Calculated properties

1. alpha-quartz silica (P3221), H_i, charge -1, C1 symmetry, local vibrational mode: the 3rd highest of 3, in a phonon gap: RPBE at r2SCAN's lattice (remark: its lab check passed, but had no case like this) harmonic wavenumber 953 cm-1
2. bare Ge(001)-2×1, band of the Si-Si stretch of SiH3 bonded to Si (one mode per cell) at the reacting site after the step Si2H6(g) → Si2H5* + H* (at neighbouring atoms of two dimers in one row (bare Ge and bare Ge)), slab model with a cell area of 2.6 nm²: rev-vdW-DF2 (remark: the product may have lower forms) harmonic wavenumber 418 cm-1
3. amorphous Al2O3 with 7.2×10¹⁴ OH/cm², reaction O-H* + AlMe2(OiPr) → O-AlMe2* + iPrOH (AlMe2(OiPr) = isopropoxodimethylaluminium) at a full inhibitor layer of (dimethylamino)trimethylsilane (bound by SiMe3(NMe2) + H* → SiC3H9* + C2H7N; 2.7 per nm²), less one molecule per cell,, 1.11 nm² slab cell, gas phase at 10 Pa: transition-state theory on rev-vdW-DF2//r2SCAN+rVV10 (remark: not checked against measurements; one patch of a glass that a learned potential made; the slab has a lower form; with estimated vibrations) Arrhenius activation energy of desorption of the gaseous product (250 °C) 0.59 eV, log10 of the rate constant of desorption of the gaseous product in s⁻¹ (250 °C) 12.3, log10 of the reaction probability per collision (250 °C) 0.0
4. cubic Cu (copper) (Fm-3m), substitutional-interstitial Ru-C pair (Ru on the Cu site), 108 atoms in the defect-free supercell: PBEsol on rescaled r2SCAN geometries (remark: not checked against measurements; only an order of magnitude, with no vibrational entropy) log10 of the equilibrium pairing constant (the pairs' concentration over the product of the lone atoms', all per host atom, in dilute solution at 100 °C) 14.4, log10 of the equilibrium pairing constant (the pairs' concentration over the product of the lone atoms', all per host atom, in dilute solution at 400 °C) 8.3
5. initially bare Pt(110), after adsorbing 9.2 Cl per nm², removal of one surface atom as PtCl2(g), 0.87 nm² cell: RPBE//r2SCAN+rVV10 (remark: not checked against measurements; an upper bound) removal energy (at the easiest site found, with any ligands taken from the surface) 0.91 eV
6. ionizing collision of an electron with a free AlOBr molecule producing AlBr + O⁺ + 2e: ωB97M-V//ωB97X-D3(BJ) (remark: not checked against measurements) thermochemical threshold energy at 0 K 17.99 eV
7. sinoite (disilicon dinitride oxide), Fe_Si, charge -2, spin 2, about C1 symmetry, nucleus: Si with 3 N at 1.64 to 1.75 Å and 1 O at 1.65 Å, 2.97 Å from the atom with the most spin: PBEsol on HSE06 geometries net spin on the atom (in its Voronoi cell) 0.016 electrons
8. HMe-amd adsorbed on Co/Si-terminated CoSi(100), HMe-amd: N,N'-dimethylacetamidine: rev-vdW-DF2 zero-point energy change on adsorption 0.06 eV, net Bader charge on the adsorbate -0.61 e, work function change on adsorption (one adsorbate per 1.17 nm²) -1.02 eV, highest harmonic wavenumber of the adsorbate 3334 cm-1
9. atomic N on OH/H2O-covered GaN(0001) (OH on 75% and H2O on 25% of top Ga atoms), areal density of adsorbates: 0.95 nm⁻²: ωB97M-V//r2SCAN+rVV10 (remark: not checked against measurements; the slab has an unscreened polarization field; the surface is metastable, as it has a lower form; at best metastable, as a reacted form is lower in r2SCAN+rVV10; a bond of the surface opens) adsorption energy (negative if bound) -0.85 eV, adsorption energy (against half a free N2 molecule) 4.16 eV
10. the reaction cyclo[CH(O)CH2CHCHCHCH]* → cyclo[CCH2CH(O)CHCHCH]* + H* on Mo(110): RPBE//rev-vdW-DF2 (remark: not checked against measurements) reaction energy (each species adsorbed separately) -0.35 eV
11. InGaZnO4 in a low-density amorphous state at 4.75 g/cm³, O atom (bonded to 1 In and 2 Zn; 3.65 Å from the defect) at interstitial H (charge -1; as H on metal; nearest metals In at 1.8 Å, Ga at 2.8 Å, In at 3.1 Å, In at 3.1 Å and Zn at 3.2 Å): DFT-r2SCAN (remark: not checked against measurements; a learned potential made the glass; usually not the lowest form at this charge; without the cell's charged background, about 0.2 eV higher per unit of positive charge; with the core hole its sign may differ) initial-state O 1s binding-energy shift (relative to its element's mean in the defect-free film) -0.69 eV, initial-state O 1s binding-energy shift (relative to the same atom without the defect) 0.00 eV
12. SiBr3I/t-WSi2(112) (Si-terminated): rev-vdW-DF2 (remark: an adsorbate has partly split) zero-point energy change on adsorption -0.02 eV, net Bader charge on the adsorbate -1.00 e, work function change on adsorption (one adsorbate per 1.24 nm²) 0.71 eV, highest harmonic wavenumber of the adsorbate 353 cm-1
13. ZrTi2Ga4 (I4/mmm), r2SCAN structure: LAK + Boltzmann transport with a constant mean free path (remark: not checked against measurements) transverse orbital magnetoresistance Δρ/ρ (averaged over three axes, with field times mean free path at 100 T nm) 0.85 %, transverse orbital magnetoresistance Δρ/ρ (averaged over three axes, with field times mean free path at 1000 T nm) 32 %, longitudinal orbital magnetoresistance Δρ/ρ (averaged over three axes, with field times mean free path at 100 T nm) 0.31 %, longitudinal orbital magnetoresistance Δρ/ρ (averaged over three axes, with field times mean free path at 1000 T nm) 9.3 %
14. 4H-silicon carbide, K_C, site 2b, first coordination shell 4 × Si, average site–Si distance 1.88 Å: DD-RSH-CAM distance from the K atom to its nearest neighbour, Si (charge +2) 2.62 Å, displacement of the K atom from the lattice site (charge +2) 0.05 Å, distance from the K atom to its nearest neighbour, Si (charge +1) 2.65 Å, displacement of the K atom from the lattice site (charge +1) 0.02 Å, distance from the K atom to its nearest neighbour, Si (charge 0) 2.67 Å, displacement of the K atom from the lattice site (charge 0) 0.02 Å
15. NH3* → NH2* + H* on Ir(111) already carrying 7.8 × 10¹⁴ NH/cm², periodic surface cell of 1.03 square nanometres: r2SCAN+rVV10//rev-vdW-DF2 (remark: the same calculation in rev-vdW-DF2 missed its lab check on clean surfaces' barriers) activation barrier from the adsorbed reactant 1.21 eV, reverse activation barrier from the separately adsorbed products 0.95 eV, energy of the transition state relative to the gas-phase reactant 0.34 eV, energy of the transition state less that on the clean surface, both relative to the gas 0.41 eV
16. gas-phase dissociative electron attachment e⁻ + Ge(vinyl)4 → Ge(vinyl)3⁻ + C2H3: ωB97M-V//ωB97X-D3(BJ) (remark: not checked against measurements) thermochemical threshold energy at 0 K 2.00 eV
17. an O vacancy with added 2 H near the interface of amorphous Al2O3 on amorphous InGa3Zn2O8, 0.7 Å into the amorphous Al2O3 from interface 1: DFT-HSE06 (remark: one site in one model; a lower structure may be missing; the passivant doesn't stay bonded at the defect; binding against interstitial H probably comes from the glass's unlike sites, not an attraction; includes a wider rearrangement of the stack; an unsure charge correction; not checked against measurements) binding energy (positive if bound) relative to 2 separate atoms of interstitial H 4.1 Å into the amorphous Al2O3 (Fermi level at mid-gap of amorphous InGa3Zn2O8) 0.67 eV
18. the reaction SiCl3CH3* → SiCl2CH3* + Cl* on Si-terminated NiSi2(111): harmonic transition-state theory on optB88-vdW//rev-vdW-DF2 (remark: the same calculation in rev-vdW-DF2 missed its lab check on barriers) log10 of the forward rate constant in s⁻¹ (200 °C) 5.3, log10 of the forward rate constant in s⁻¹ (300 °C) 6.5, log10 of the forward rate constant in s⁻¹ (400 °C) 7.3, log10 of the backward rate constant in s⁻¹ (300 °C, per site at unit coverages) -1.4, log10 of the reaction probability per collision from the gas (300 °C) -5.4
19. Hf(NMe2)4 adsorbed on bare cubic TaN(100), distorted, non-dissociative adsorption, θ = 0.65 nm⁻²: vdW-DF2 (remark: may include a relaxation of the slab itself; the thin slab distorts; the surface is metastable, as it has a lower form) shortest bond from adsorbate Hf to surface N 2.09 Å
20. reaction Rh(acac)3* + H* → Rh(acac)2* + Hacac* on Si-terminated MnP-type RhSi(011) (axes b < a < c), Hacac: acetylacetone (enol), acac: acetylacetonate: harmonic transition-state theory on r2SCAN+rVV10//rev-vdW-DF2 (remark: the same calculation in rev-vdW-DF2 missed its lab check on barriers; the path may rise further; only an estimate, as no saddle converged) log10 of the forward rate constant in s⁻¹ (200 °C, per site at unit coverages) 4.2, log10 of the forward rate constant in s⁻¹ (300 °C, per site at unit coverages) 6.0, log10 of the forward rate constant in s⁻¹ (400 °C, per site at unit coverages) 7.2, log10 of the backward rate constant in s⁻¹ (300 °C, per site at unit coverages) -20.1
21. the gas-phase dissociative ionization e⁻ + GaCl2(NMe3) → GaCl(NMe3) + Cl⁺ + 2 e⁻: PBE0-D3(BJ)//ωB97X-D3(BJ) (remark: not checked against measurements) thermochemical threshold energy at 0 K 15.68 eV
22. tetragonal Al3Ti (titanium trialuminide) (I4/mmm), (101) face, outer planes as cut: Al/Al/Ti/Al at depths of 0.0/0.9/1.8/2.6 Å, axes: 3.8 × 3.8 × 8.6 Å: r2SCAN+rVV10//rev-vdW-DF2 (remark: not checked against measurements) surface energy (at mid-range chemical potentials) 1.88 J/m2
23. substitutional N at the O site in a-InGaZnO with In:Ga:Zn = 4:1:1, site average: HSE06 (relaxed in HSE06) (remark: a learned potential made the glass; not checked against measurements, and a related check on crystals missed; only 7 of 14 sites gave a value; the sites that gave a value needn't be typical) reaction energy of filling the O vacancy (negative if favourable) (from ½N2, charge 0 when empty and -1 when filled, Fermi level at the conduction band minimum) 1.04 eV
24. amorphous In-Ga-Zn-O (In:Ga:Zn = 1:1:2), O atom (bonded to 3 In and 1 Ga; to 2 In and 1 Ga without the defect; 2.59 Å from the defect) at interstitial H (charge -1; as a hydroxyl; nearest metals Ga at 2.3 Å, Zn at 2.4 Å, Zn at 2.5 Å, Ga at 2.6 Å and In at 2.8 Å): DFT-r2SCAN (remark: not checked against measurements; a learned potential made the glass; metals trap two of the electrons, and in HSE06 such forms are almost never as stable as charge +1; includes a lasting rearrangement of the glass; without the cell's charged background, about 0.2 eV higher per unit of positive charge; with the core hole its sign may differ) initial-state O 1s binding-energy shift (relative to its element's mean in the defect-free film) 0.62 eV, initial-state O 1s binding-energy shift (relative to the same atom without the defect) 0.33 eV